Simulation summary

[PBEsol + transition-state theory with r2SCAN vibrations] the Au vacancy on Al-terminated fluorite AuAl2(111), ideal cut, lowest-energy termination (remark: the same calculation in r2SCAN missed its lab check on pure metals' adatoms; its lowest form is Al vacancy plus Al on Au's site; a lower path may exist; this ideal face wouldn't be stable in equilibrium): log10 of the defect diffusion coefficient in cm²/s at 300 °C = -12.1, log10 of the surface diffusion coefficient for mass transport times layer thickness, δD_s in cm³/s, at 100 °C for the stoichiometric crystal = -39.2, log10 of the surface diffusion coefficient for mass transport times layer thickness, δD_s in cm³/s, at 300 °C for the stoichiometric crystal = -27.9, log10 of the surface diffusion coefficient for mass transport times layer thickness, δD_s in cm³/s, at 400 °C for the stoichiometric crystal = -24.7
[RPBE + transition-state theory with r2SCAN vibrations] Al adatom on the Al-terminated D0_22 Al3Hf(101) surface, unreconstructed surface, lowest-energy termination (remark: the same calculation in r2SCAN missed its lab check on pure metals' adatoms): log10 D of the defect itself, not weighted by its concentration, in cm²/s at 300 °C along [010] = -3.4, log10 of the surface mass-transport diffusivity δD (cm³/s) at 100 °C along [010], stoichiometric crystal = -23.2, log10 of the surface mass-transport diffusivity δD (cm³/s) at 300 °C along [010], stoichiometric crystal = -18.3, log10 of the surface mass-transport diffusivity δD (cm³/s) at 400 °C along [010], stoichiometric crystal = -16.9
[RPBE + transition-state theory with r2SCAN vibrations] iridium silicide (IrSi) (Pnma), point defect Ir_i (remark: the same calculation in r2SCAN missed its lab check on diffusion in compounds; the perfect crystal would probably distort at 0 K; the crystal distorts easily, so it may depend on the cell): log10 of the defect diffusion coefficient along the b axis in cm²/s at 300 °C = -17.8
[RPBE + transition-state theory with r2SCAN vibrations] Al vacancy on the Al termination of C2/m-phase CuAl(11-1), lowest-energy (1×1) reconstruction found, cell with β = 125° (remark: the same calculation in r2SCAN missed its lab check on pure metals' adatoms; this form of the face wouldn't be stable in equilibrium; the path runs obliquely to this direction): log10 D_defect (cm²/s) at 300 °C, ⊥ [1-10] = -8.0
[r2SCAN + transition-state theory with r2SCAN vibrations] Al-Ni compound Al3Ni (Pnma), point defect V_Ni (remark: this method missed its lab check on diffusion in compounds): log10 of the defect diffusion coefficient along the b axis in cm²/s at 300 °C = -21.7
[r2SCAN + transition-state theory with r2SCAN vibrations] hafnium silicide (HfSi2) (Cmcm), silicon-on-hafnium-site plus hafnium monovacancy pair (remark: this method missed its lab check on diffusion in compounds; a lower path may exist): base-10 logarithm of the c-axis defect diffusivity in cm²/s at 300 °C = -32.4
[PBEsol + transition-state theory with r2SCAN vibrations] Cu-Al compound Cu2Al3 (P-3m1), aluminum-on-copper-site plus copper monovacancy pair (remark: the same calculation in r2SCAN missed its lab check on diffusion in compounds; a lower path may exist): log10 of the basal-plane defect diffusion coefficient in cm²/s at 300 °C = -10.3
[r2SCAN + transition-state theory with r2SCAN vibrations] Ru (P6_3/mmc), V_Ru–V_Ru divacancy (remark: this method missed its lab check on diffusion in compounds, but not in pure metals): base-10 logarithm of the c-axis defect diffusivity in cm²/s at 300 °C = -13.5
[RPBE + transition-state theory with r2SCAN vibrations] Rh vacancy defect on the MnP-type RhSi(010) surface terminated by both Rh and Si atoms, surface reconstruction not considered (remark: the same calculation in r2SCAN missed its lab check on pure metals' adatoms; a lower path may exist): log10 D_defect (cm²/s) at 300 °C, ⊥ [100] = -22.0, lg(δD) for surface mass transport, δD in cm³/s, T = 100 °C, across [100], stoichiometric crystal = -50.3, lg(δD) for surface mass transport, δD in cm³/s, T = 300 °C, across [100], stoichiometric crystal = -35.4, lg(δD) for surface mass transport, δD in cm³/s, T = 400 °C, across [100], stoichiometric crystal = -31.3
[r2SCAN + transition-state theory with r2SCAN vibrations] ruthenium silicide (Ru2Si) (Pnma), V_Ru–V_Si complex (remark: this method missed its lab check on diffusion in compounds; its lowest form is 2 × Ru vacancy plus Ru on Si's site; a lower path may exist; uses lower magnetic states in which it wasn't relaxed): log10 of the defect diffusion coefficient along the b axis in cm²/s at 300 °C = -19.2
[RPBE + transition-state theory with r2SCAN vibrations] adatom of nickel on the (011)-oriented surface of MnP-type NiSi terminated by silicon atoms, unreconstructed surface, lowest-energy termination (remark: the same calculation in r2SCAN missed its lab check on pure metals' adatoms): log10 D of the defect itself, not weighted by its concentration, in cm²/s at 300 °C along [100] = -8.6, log10 of the surface mass-transport diffusivity δD (cm³/s) at 100 °C along [100], stoichiometric crystal = -33.8, log10 of the surface mass-transport diffusivity δD (cm³/s) at 300 °C along [100], stoichiometric crystal = -25.3, log10 of the surface mass-transport diffusivity δD (cm³/s) at 400 °C along [100], stoichiometric crystal = -23.0
[PBEsol + transition-state theory with r2SCAN vibrations] zirconium silicide (ZrSi) (Cmcm), point defect V_Si (remark: the same calculation in r2SCAN missed its lab check on diffusion in compounds): base-10 logarithm of the c-axis defect diffusivity in cm²/s at 300 °C = -9.0
[RPBE + transition-state theory with r2SCAN vibrations] calcium silicide (CaSi2) (R-3m), point defect V_Si (remark: the same calculation in r2SCAN missed its lab check on diffusion in compounds; a lower path may exist; an unusually large prefactor, for which the harmonic approximation is untested): base-10 logarithm of the c-axis defect diffusivity in cm²/s at 300 °C = -38.1
[r2SCAN + transition-state theory with r2SCAN vibrations] the Ru vacancy on Si-terminated CsCl-type RuSi(111), ideal cut, lowest-energy termination (remark: this method missed its lab check on pure metals' adatoms; this ideal face wouldn't be stable in equilibrium): log10 of the defect diffusion coefficient in cm²/s at 300 °C = -23.2, log10 of the surface diffusion coefficient for mass transport times layer thickness, δD_s in cm³/s, at 100 °C for the stoichiometric crystal = -52.7, log10 of the surface diffusion coefficient for mass transport times layer thickness, δD_s in cm³/s, at 300 °C for the stoichiometric crystal = -38.2, log10 of the surface diffusion coefficient for mass transport times layer thickness, δD_s in cm³/s, at 400 °C for the stoichiometric crystal = -34.2
[PBEsol + transition-state theory with r2SCAN vibrations] adatom of silicon on the (010)-oriented surface of CrB-type CaSi terminated by calcium atoms, unreconstructed surface, lowest-energy termination (remark: the same calculation in r2SCAN missed its lab check on pure metals' adatoms): log10 D of the defect itself, not weighted by its concentration, in cm²/s at 300 °C along [001] = -11.7, log10 of the surface mass-transport diffusivity δD (cm³/s) at 100 °C along [001], stoichiometric crystal = -31.6, log10 of the surface mass-transport diffusivity δD (cm³/s) at 300 °C along [001], stoichiometric crystal = -23.6, log10 of the surface mass-transport diffusivity δD (cm³/s) at 400 °C along [001], stoichiometric crystal = -21.3
[r2SCAN + transition-state theory with r2SCAN vibrations] yttrium silicide (YSi) (Cmcm), point defect Y_i (remark: this method missed its lab check on diffusion in compounds): log10 of the defect diffusion coefficient along the b axis in cm²/s at 300 °C = -12.9
[r2SCAN + transition-state theory with r2SCAN vibrations] single silicon atom adsorbed on the Si/Ta-terminated (11-20) facet of TaSi2 in the C40 structure, unreconstructed surface, lowest-energy termination (remark: this method missed its lab check on pure metals' adatoms; this ideal face wouldn't be stable in equilibrium): log10 D_defect (cm²/s) at 300 °C, ⊥ [001] = -12.3
[RPBE + transition-state theory with r2SCAN vibrations] silicon adatom on the platinum-terminated (101) face of Pt2Si in the I4/mmm structure, unreconstructed surface, lowest-energy termination (remark: the same calculation in r2SCAN missed its lab check on pure metals' adatoms; this ideal face wouldn't be stable in equilibrium): log10 D_defect (cm²/s) at 300 °C, ⊥ [010] = -5.8, lg(δD) for surface mass transport, δD in cm³/s, T = 100 °C, across [010], stoichiometric crystal = -27.9, lg(δD) for surface mass transport, δD in cm³/s, T = 300 °C, across [010], stoichiometric crystal = -21.7, lg(δD) for surface mass transport, δD in cm³/s, T = 400 °C, across [010], stoichiometric crystal = -20.0
[r2SCAN + transition-state theory with r2SCAN vibrations] Al-Ti compound Al2Ti (Cmmm), titanium-on-aluminum-site plus aluminum monovacancy pair, with lattice parameters ordered a < b (remark: this method missed its lab check on diffusion in compounds; uses lower magnetic states in which it wasn't relaxed): base-10 logarithm of the c-axis defect diffusivity in cm²/s at 300 °C = -14.2
[RPBE + transition-state theory with r2SCAN vibrations] hafnium silicide (HfSi) (Pnma), point defect Si_i (remark: the same calculation in r2SCAN missed its lab check on diffusion in compounds): base-10 logarithm of the c-axis defect diffusivity in cm²/s at 300 °C = -14.9
[RPBE + transition-state theory with r2SCAN vibrations] Al-Mo compound Al5Mo (R-3c), point defect V_Al (remark: the same calculation in r2SCAN missed its lab check on diffusion in compounds): log10 of the basal-plane defect diffusion coefficient in cm²/s at 300 °C = -6.3
[PBEsol + transition-state theory with r2SCAN vibrations] Al3Zr (I4/mmm), Al-Zr divacancy, D023 structure (remark: the same calculation in r2SCAN missed its lab check on diffusion in compounds; a lower path may exist): log10 of the basal-plane defect diffusion coefficient in cm²/s at 300 °C = -19.8
[RPBE + transition-state theory with r2SCAN vibrations] the Ta adatom on Si-terminated CuAl2-type Ta2Si(211), top atoms shifted to the lowest form found in the cut's own cell (remark: the same calculation in r2SCAN missed its lab check on pure metals' adatoms; a lower path may exist; this form of the face wouldn't be stable in equilibrium): log10 D_defect (cm²/s) at 300 °C, ⊥ [-111] = -19.0, lg(δD) for surface mass transport, δD in cm³/s, T = 100 °C, across [-111], stoichiometric crystal = -47.5, lg(δD) for surface mass transport, δD in cm³/s, T = 300 °C, across [-111], stoichiometric crystal = -33.6, lg(δD) for surface mass transport, δD in cm³/s, T = 400 °C, across [-111], stoichiometric crystal = -29.7
[PBEsol + transition-state theory with r2SCAN vibrations] molybdenum silicide (Mo5Si3) (I4/mcm), molybdenum-on-silicon-site plus silicon monovacancy pair (remark: the same calculation in r2SCAN missed its lab check on diffusion in compounds; a lower path may exist): log10 of the basal-plane defect diffusion coefficient in cm²/s at 300 °C = -36.9